Calculated properties

| crystal | space group | case | theory | volume [Å³/atom] |
|---|---|---|---|---|
| AlIn3As2Sb2 | Cmm2 | uniaxially strained by +0.5% along [010] | r²SCAN | 30 |